Calculated properties

| Crystal | Symmetry | Case | Method | Density of states within about 0.2 eV of the Fermi energy [states/eV per atom] |
|---|---|---|---|---|
| TiIr2In | P4/mmm | (110) surface, 4.2 Å film | HSE06 | 0.538 |